DFT results

We ran LDA on a freestanding sheet of In₃GaSe₃S (Pm) (2-layer slab) and found that its electron effective mass is 0.15 mₑ.
We ran HSE06+D3(BJ) on a freestanding sheet of SnS₂ and found that its calculated widest band gap in the vicinity of the Fermi level is 2.401 eV and its calculated E_gap (HOMO-LUMO) is 2.401 eV.
We ran PBE on a neutral Si vacancy in stishovite (SiO2) (P42/mnm) (under +1.5% of biaxial strain in the (001) plane, 24-atom cell) (remark: doubtful: the moment doesn't fit the electron count, so bands are partly filled on this k-mesh) and found that its total spin moment m_s of the cell is 3.108 Bohr magnetons and its largest local magnetic moment (spin contribution) is 0.313 Bohr magnetons.
We ran PBEsol on TiRh (P6̄m2) and found that its density of states within about 0.2 eV of the Fermi energy is 1.454 states/eV per atom and its ⟨v_F⟩ is 2.664 10⁵ m/s.
We ran LDA on the (100) surface of BaTa2O6 (Pbam) (9.1 Å film) (remark: doubtful: it includes the strain energy of another functional's geometry) and found that its γ_surf is 1.0 J/m2.
We ran AM05 on V substituting for Ti in HfTiSi2 (Pmc21) (1 in 8) (remark: doubtful: it includes the strain energy of another functional's geometry) and found that its substitution energy is 1.0 eV.
We ran PBEsol on AlVN₂H (P6̄m2) (+2% biaxial strain in the (0001) plane, indexed on the ordered cell) and found that its a is 2.967 angstrom and its lattice constant c is 5.984 angstrom.
We ran mBJ on Ca2ZrTiO6 (Fm-3m) and found that its direction-averaged hole mass m_h (harmonic mean) is 1.512 mₑ.
When the Cd₂SSe (112̄0) surface (P3m1) (film 4.3 angstroms in thickness) is calculated with PBEsol+D3(BJ), the EA is 3.8 eV.
When Cu₂InAlO₄ (P3̄m1) is calculated with PBEsol, the lowest ω_opt(Γ) (< 0 if imaginary) is 50.43 1/cm and the mean electronic dielectric constant ε_∞ is 5.546.
When the TaNbAs₄ (0 1 0) surface (Cm) (film 8.4 angstroms in thickness) is calculated with PBEsol, the work function is 4.6 eV.
When the InGaAsSb (112̄0) surface (R3m) (film 6.6 angstroms in thickness) is calculated with PW91, the calculated direct band gap is 0.480 eV.